| formula | space group | theory | remark | result |
|---|---|---|---|---|
| Pt5CdP | P4/mmm | DFT-PBEsol | - | smallest principal value of the phonon-limited resistivity tensor at 300 K 14.52 μΩ-cm; resistivity anisotropy ρ_max/ρ_min 1.10; phonon-limited electrical resistivity at 77 K from the Ziman formula 2.86 μΩ-cm; phonon-limited TCR at 300 K 0.35 % per K; Drude scattering time τ at 300 K 17.7 fs; plasma frequency (PBEsol) 4.30 eV |
| LaSbTe | P4/nmm | DFT-r2SCAN | - | ρ 6.79 g/cm3; decomposition energy ΔE_d (compound minus competing phases) -88 meV per atom; atomisation energy per atom 4.39 eV per atom; DOS at E_F 0.14 per eV per atom |
| orthorhombic IBr | Cmcm | DFT-HSE06 | - | calculated minimum direct band gap 2.28 eV |
| NaLi5Sn2 | R3m | DFT-r2SCAN | - | average volume per atom 19 A^3/atom |
| trigonal Na2Ga3N3 | P3m1 | DFT-r2SCAN | - | average volume per atom 16 A^3/atom |
| monoclinic LaRuSi2 | P2_1/m | DFT-r2SCAN | - | average volume per atom 19 A^3/atom |
| hexagonal NaCa2Cu3Sb3 | P-6m2 | DFT-r2SCAN | - | calculated electronic band gap 0.0 eV |
| monoclinic Ca2TiSiO6 | P2_1/c | DFT-r2SCAN | without LO-TO splitting | ω_max(Γ) 867 1/cm |
| K2NiF4-type Rb2MgF4 | - | DFT-r2SCAN | - | ρ 3.95 g/cm3; decomposition energy ΔE_d (compound minus competing phases) -9 meV per atom |
| BaAu4 | Cmcm | DFT-PBE | - | ρ 12.29 g/cm3; decomposition energy ΔE_d (compound minus competing phases) 36 meV per atom; atomisation energy per atom 3.30 eV per atom; DOS at E_F 0.21 per eV per atom |
| Rb2HfS3 | Cmcm | DFT-HSE06 | - | calculated minimum direct band gap 2.84 eV |
| monoclinic AgTaO3 | Cc | r²SCAN, of the electrons alone, at long wavelengths | - | index of refraction (n) 2.294; Δn 0.237 |
| cubic RbKCeTeO6 | F-43m | r²SCAN+rVV10 | - | magnetization M 0.0 Bohr magnetons per atom |
| orthorhombic Na4CuAgAs2 | Pmma | r²SCAN+rVV10 | - | ρ 4.00 g/cm3; decomposition energy ΔE_d (compound minus competing phases) 9 meV per atom; atomisation energy per atom 2.68 eV per atom |
| 2H-LiNbSe2 | P6_3/mmc | DFT-r2SCAN | - | magnetization M 0.0 Bohr magnetons per atom |
| hexagonal HgMo3Te2Se4 | P-6m2 | r²SCAN+rVV10 | - | lowest zone-centre optical mode frequency 14 1/cm; maximum zone-center phonon frequency with LO-TO splitting 347 1/cm |
| rhombohedral Zr2CCl2 | R-3m | r²SCAN+rVV10 | - | E_form -1.8 eV per atom |
| tetragonal CsAuF4 | I-4m2 | DFT-r2SCAN | - | total (electronic + ionic) dielectric constant 3 |
| orthorhombic Y3Sn2Ge3 | Cmcm | r²SCAN+rVV10 | - | ρ 6.43 g/cm3; decomposition energy ΔE_d (compound minus competing phases) 4 meV per atom; atomisation energy per atom 4.81 eV per atom; DOS at E_F 0.44 per eV per atom |
| Rb2AlF5 | P4/mmm | DFT-r2SCAN | - | ρ 3.37 g/cm3; decomposition energy ΔE_d (compound minus competing phases) -7 meV per atom; atomisation energy per atom 4.70 eV per atom |
| Ba3O2(O2) | I4/mmm | DFT-r2SCAN | - | magnetization M 0.0 Bohr magnetons per atom |
| monoclinic KNa2BP2 | C2/m | r²SCAN+rVV10 | - | dn_avg/dP 14.60 10⁻³ per GPa; maximum acousto-optical figure of merit n⁶p²/(ρv³) for longitudinal sound waves 17.73 10⁻¹⁵ s³/kg |
| orthorhombic Li2PdS2 | Immm | DFT-r2SCAN | - | ε_inf 6.73 |
| orthorhombic K2TeS2 | Cmc2_1 | an optimally tuned hybrid (PBE-based, with a spin-orbit correction) | - | excess of the minimum direct energy gap over E_g as predicted by the optimally tuned hybrid 0.10 eV |